Task: estimate the r²SCAN+rVV10//rev-vdW-DF2 result for the surface reaction SiH3F_ads → SiH3_ads + F_ads on single-crystal Ir(111) (remark: the same calculation in rev-vdW-DF2 missed its lab check; it probably has a faster way to split; only an estimate, as no saddle converged; a reactant or product has no intact minimum).
Answer: E_TS relative to the gas-phase reactant -0.33 eV

Q: What does r²SCAN+rVV10 give for a B atom (bonded to 4 H and B) of intact adsorbed B2H6 on bare (110) face of RuAl (1.00 nm⁻² coverage) (remark: at best metastable, as a reacted form is lower)?
A: The shortest B-H bond distance is 1.19 Å, the length of the longest boron–hydrogen bond is 1.31 Å, the d(B–B) is 1.74 Å and the height above the topmost non-hydrogen atom of the adsorbate-free surface is 4.1 Å.

Q: What does B2GP-PLYP-D3(BJ)//ωB97X-D3(BJ) give for the gas-phase electron-impact dissociative ionization e + InF2Cl → InFCl⁺ + F + 2e (remark: not checked against measurements)?
A: The thermochemical threshold E_th(0 K) is 12.90 eV.

Task: estimate the rev-vdW-DF2 result for CH2NH2 adsorbed on RhAl(110) exposing both Al and Rh atoms.
Answer: shortest interfacial C–Rh bond, adsorbate C to surface Rh 2.16 Å, shortest interfacial N–Al bond, adsorbate N to surface Al 2.03 Å, r(C–H) within the adsorbate 1.10 Å, r(C–N) within the adsorbate 1.51 Å and r(N–H) within the adsorbate 1.03 Å

Task: estimate the RPBE//r²SCAN+rVV10 result for the reaction BCl3 → BCl2* + Cl* (dissociative adsorption) on adsorbate-free amorphous InGaZnO4 (simulation cell of area 1.16 nm²) (remark: not checked against measurements; one patch of a glass that a learned potential made).
Answer: relative energy of the product (non-interacting reactants taken as zero) -1.68 eV and reaction energy (from the separated reactants to the product, at the best site found) -2.13 eV

Task: estimate the r²SCAN with HSE06 band edges result for Hf incorporated on the Al sublattice (HfAl) in Al7InN8 (Cm) (ordered-alloy cell, site 4b, N coordination number 4, mean interatomic distance to these N atoms 1.89 Å) (remark: a lower state may be missing; a further charge may be stable; this method missed its lab check).
Answer: max. stable charge state q 1 e and lowest value of q among the stable charge states 0.00 e

Task: estimate the DFT (r2SCAN) result for polar orthorhombic (Pca21) HfO2 ((101) film at 0% in-plane biaxial strain, single-domain switching via the tetragonal structure) (remark: the same calculation in r2SCAN+rVV10 missed its lab check; real films switch at far lower fields).
Answer: intrinsic E_c from the steepest slope of the path (forward) 19.9 MV/cm and intrinsic coercive field from the maximum slope of the switching path, backward 19.7 MV/cm

Task: estimate the DFT (r2SCAN) result for an H-occupied O vacancy in amorphous In-Zn oxide with In:Zn = 1:5 (q = +1, H–Zn = 1.63 and 1.72 Å, nearest O at 2.42 Å from H) (remark: a learned potential made the glass; this method's wavenumbers just missed their lab check).
Answer: highest harmonic vibrational frequency of H 1634 cm⁻¹ and Bader charge of H -0.43 e

Q: What does r²SCAN+rVV10 give for GeCl4 adsorbed on the clean, buckled-dimer Si(100)-p(2×2) surface (undissociated, 0.85 molecules/nm²) (remark: at best metastable, as a reacted form is lower in r2SCAN+rVV10)?
A: The E_def(surface) is 0.01 eV, the ΔE_def of the adsorbate is 0.01 eV, the interaction energy (E_int) of the distorted fragments, adsorbate and surface is -0.48 eV, the nonlocal correlation contribution to the adsorption energy (dispersion) is -0.31 eV, the change in zero-point energy upon adsorption is 0.01 eV and the maximum adsorbate vibrational wavenumber (harmonic approximation) is 452 cm⁻¹.

Task: estimate the DFT (r2SCAN) result for an O atom (neighbours Ga at 1.86 Å (which has 4 O), In at 2.10 Å (5 O), In at 2.13 Å (6 O)) in a-In–Ga–Zn–O with cation ratio In:Ga:Zn = 2:2:1 (pristine structure from quench run 5) (remark: not checked against measurements; a learned potential made the glass).
Answer: O 1s BE shift (initial state only) vs. mean O BE of the defect-free film -0.15 eV

Task: estimate the hybrid DFT (HSE06) result for H_i point defect near the interface of a-HfO2 on a-In3GaZn2O8 (6.2 Å deep in the amorphous HfO2 measured from interface #2, number of bonds: 1 to O for charge +1 e, 3 to Hf for charge -1 e) (remark: one site in one model; one charge is only metastable; the H stays a proton, with its electrons on the stack's own atoms; a charge may be bound only by the small cell; this method missed its lab check).
Answer: +1/0 trap level above the valence band edge of amorphous In3GaZn2O8 5.89 eV, E_C − E_t (+1/0, a-In3GaZn2O8) -3.63 eV, +1/0 trap level above the valence band edge of amorphous HfO2 5.80 eV and E_C − E_t (+1/0, a-HfO2) -0.24 eV

Q: What does ωB97M-V//ωB97X-D3(BJ) give for gaseous Sn(OH)(dmap) (name: (1-dimethylamino-2-propoxo)(hydroxo)tin) (remark: not checked against measurements)?
A: The vertical ionisation energy (VIE) is 8.29 eV and the adiabatic ionization energy is 7.84 eV.

Q: What does PBE0-D3(BJ)/SMD//B3LYP-D4 give for Si–N bond cleavage by aqueous H2PO4⁻ in the silicon nitride cluster model Si(NHSiH3)2F-NHSiH3 (plus 3 explicit H2O, etchant conc. 1 M, proceeding associatively) (remark: this method missed its lab check)?
A: The relative Gibbs energy of the post-reaction complex (25 °C, separated reactants as zero) is -11.6 kJ/mol.

Q: What does r²SCAN+rVV10 give for one Mn atom on free-standing monolayer h-BN with a 21.8° tilt boundary of pentagons and heptagons, with N-N bonds (where it lands from above) (remark: this method missed its lab check)?
A: The out-of-plane position relative to the sheet center plane is 3.09 Å.

Task: estimate the PBE0-D3(BJ)//ωB97X-D3(BJ) result for gaseous RuMe4 (name: tetramethylruthenium) (remark: not checked against measurements).
Answer: vertical ionisation energy (VIE) 7.37 eV, adiabatic ionization energy 7.28 eV, adiabatic electron affinity E_ea 0.24 eV and first VDE of the corresponding monoanion 1.41 eV

Task: estimate the DFT-PBEsol result for wurtzite AlN with Gd on 16.7% of the cation sites (stress-free, one quasi-random Al40Gd8N48 cell, uniform polarization reversal through the layered hexagonal structure) (remark: not checked against measurements).
Answer: ferroelectric switching barrier 217.8 meV per formula unit and end-point energy difference of the switching path (final minus initial) at fixed dopant arrangement 6.2 meV per formula unit

Task: estimate the r²SCAN+rVV10 result for (diisopropylamino)silane adsorbed on Ru(0001) (clean surface) (supercell area of 1.01 nm²) (remark: a lower, reacted state exists).
Answer: adsorption-induced dipole moment per cell, positive if its positive end points away from the surface 0.50 e Å, adsorption-induced work function change -0.91 eV, ZPE correction to E_ads -0.08 eV and harmonic-limit adsorption entropy at 250 °C, 1 bar -190 J/(mol K)

Task: estimate the r²SCAN with semicore states result for an O atom (bonded to 2 Ga and 1 Zn at 1.84 to 1.94 Å) (the higher in coupling of 2 such) in a-In–Ga–Zn–O with cation ratio In:Ga:Zn = 1:2:1 (pristine structure from quench run 4) (remark: such values missed their lab check; a learned potential made the glass).
Answer: ¹⁷O QCC (C_Q) 5.46 MHz

Q: What does r²SCAN+rVV10 give for Gd/Nb-codoped HfO2 in the antipolar Pbca phase, 12.5 cation% Gd and 12.5 cation% Nb (zero pressure, one Hf24Gd4Nb4O64 SQS) (remark: not checked against measurements)?
A: The shortest pseudocubic lattice parameter is 5.024 Å, the intermediate-length cell edge in the pseudocubic setting is 5.083 Å and the length of the longest pseudocubic cell edge is 5.243 Å.

Q: What does DFT (r2SCAN) give for H_i defect in amorphous In-Ga-Zn oxide, cation ratio In:Ga:Zn = 1:3:6 (remark: a learned potential made the glass; not checked against measurements; in r2SCAN it would probably ionise first at some sites)?
A: The standard deviation over sites of the lowest single-hop migration barrier for H moving between metal atoms, charge state -1 is 0.37 eV.

Q: What does optB88-vdW//rev-vdW-DF2 give for AlCl_ads + H_ads → Al_ads + HCl_ads on the (321) surface of molybdenum (remark: the same calculation in rev-vdW-DF2 missed its lab check; no saddle, and the path may rise further; the top lies below the separated reactants or products)?
A: The energy barrier of the proposed pathway from the isolated adsorbed reactants is 2.04 eV.

Q: What does LAK on r²SCAN geometries give for an O atom (bonded to 3 Ga; 2.95 Å from the defect) at an O vacancy (charge 0; the missing O was bonded to 3 Ga; nearest metals Ga at 1.4 Å, Ga at 1.5 Å, Ga at 2.3 Å, Ga at 3.2 Å and Ga at 3.6 Å) in amorphous Ga2O3 (remark: such values missed their lab check; a learned potential made the glass; the sign means little, as η is near 1)?
A: The ¹⁷O QCC (C_Q) is 5.42 MHz.

Q: What does r²SCAN on r²SCAN+rVV10 geometries give for the reaction Si-O + HF → Si-F + H-O of one molecule with one Si-O bond in borophosphosilicate glass with three B and two P to 14 Si (modelled as Si28B6P4O75) (at one 1.63 Å bond picked for a low transition state, with the attacked Si bonded to 4 O, and the leaving O to 2 Si at an angle of 126° to the bond) (remark: not checked against measurements; the glass is a bond-switching model)?
A: The reactant complex energy with respect to the isolated molecule and the empty glass is -0.16 eV.

Q: What does r²SCAN ΔSCF on r²SCAN+rVV10 geometries give for an F atom (bonded to Ti of the surface; one of 2 alike) of reacted XeF2 (split into Xe (on Ti) and 2 × F (on Ti)) on bare (100) face of TiN (0.86 nm⁻² coverage) (remark: its lab check passed, but had no case like this; other products may be lower)?
A: The F 1s binding energy (referenced to the Fermi level, calibrated to one measured line) is 684.02 eV.